DFT results

When tetragonal Cu2NiIn (P4/mmm, no. 123) is calculated with LDA, the enthalpy of formation is 0.0 eV atom⁻¹. When HfPdAgIn (F-43m) is calculated with PBEsol, the enthalpy of formation is -0.4 eV atom⁻¹. We ran r²SCAN on orthorhombic Ta5Ge (Cmmm, no. 65) and found that its enthalpy of formation is -0.1 eV atom⁻¹. We ran HSE06 on In2CuAu (Amm2) and found that its enthalpy of formation is -0.1 eV atom⁻¹. We ran PBEsol on Hg4S3Se (Cm) and found that its enthalpy of formation is -0.2 eV atom⁻¹. We ran SevenNet-l3i5 (machine-learned potential) on rhombohedral CaPtAuIn (R3m, no. 160) and found that its enthalpy of formation is -0.7 eV atom⁻¹. When orthorhombic Cu2CdGeSe2Te2 (Fmm2, no. 42) is calculated with optPBE-vdW, the enthalpy of formation is -0.2 eV atom⁻¹. We ran PBEsol on orthorhombic Rb2Ag2TiSe4 (C222, no. 21) and found that its enthalpy of formation is -0.9 eV atom⁻¹. We ran PET-MAD-S 1.6+D3(BJ) (machine-learned potential) on trigonal MgZn2S2Te (P3m1, no. 156) and found that its enthalpy of formation is -1.1 eV atom⁻¹. When tetragonal Sr2Zn3Al5 (P-4m2, no. 115) is calculated with r2SCAN+rVV10, the enthalpy of formation is -0.3 eV atom⁻¹. We ran revTPSS on Hf2WB2 (P4/mbm) and found that its enthalpy of formation is -0.7 eV atom⁻¹. We ran vdW-DF-C09 on monoclinic PtNiS4 (P2/m, no. 10) (remark: doubtful: it relaxed to a cell whose proportions differ from the given one's by over 8%) and found that its enthalpy of formation is -0.6 eV atom⁻¹.